When the etch step (*Ge)2(*GeH)Ge(SH) + HF(g) + HF(g) → (*Ge)(*GeH)GeF(SH) + *GeH + HF(g) (HF breaking the Ge-Ge back bond, with a second HF as the proton's relay) on Ge(100)-(2×1) with mixed SH/H termination, one SH and one H on every dimer, all SH on a common side of the row (one Ge atom whose starting neighbours are S at 2.26, Ge at 2.45, Ge at 2.46 and Ge at 2.50 Å, A = 1.28 nm²) is calculated with r²SCAN+rVV10, the zero-point energy contribution to the activation energy from the adsorbed state is -0.16 eV, the zero-point contribution to the energy of the transition state above the separated reactants is -0.04 eV, the zero-point energy correction to the co-adsorption energy of the reactant pair before reaction is 0.13 eV and the zero-point correction to ΔEr, non-interacting reactants to non-interacting products is 0.00 eV.

When the etch step (*O)3SiF + HCl(g) → (*O)2SiClF + *OH (HCl breaking the Si-O back bond) on α-cristobalite SiO2(101) with 4.9 NH2 per nm² (1.63 nm² cell) is calculated with r²SCAN+rVV10 (remark: a proton is already shared or passed in the adsorbed state; the surface is metastable, as it has a lower form), the zero-point contribution to the activation barrier measured from the adsorbed reactant is 0.00 eV and the ZPE correction to E_ads (before reaction) is 0.12 eV.

When the etch step NF3(g) → F (on 1 Zn) + F (on 2 Zn) + NF (on 1 O), with the surface's Zn-O formed, and Zn-O parted (NF3 breaking its N-F bond) on bare WZ ZnO (10-10) surface (simulation box with 1.34 nm² in-plane area) is calculated with r²SCAN+rVV10, the zero-point contribution to the activation barrier measured from the adsorbed reactant is -0.05 eV, the zero-point energy difference, transition state minus isolated reactants is -0.01 eV, the ZPE correction to E_ads (before reaction) is 0.03 eV and the zero-point vibrational energy (ZPVE) contribution to the reaction energy from isolated reactants to product is -0.02 eV.